Computed values

RuOs₃ (space group P6₃/mmc)
functional: DFT-r2SCAN
magnetic moment per atom: 0.00 Bohr magnetons per atom